PdNiO4 (No. 14), (011) facet
functional: r2SCAN+rVV10
electron affinity χ from a semilocal functional: 7.36 eV
ionisation energy I at the semilocal level: 7.79 eV